Calculated properties

With r²SCAN+U, we obtain for Li2NiCr3O8 (R-3m) a nearest neighbours (Cr–O) of 1.91 Å, a nearest neighbours (Li–O) of 1.92 Å and a nearest neighbours (Ni–O) of 2.02 Å.